Simulation summary

Formula; Space group; System; Functional; Electronic density of states near the Fermi level (within about 0.2 eV) [states/eV per atom]
rhombohedral Pt3PdSc4; R-3m; on the lattice of Sc4PdNi3; r2SCAN; 0.557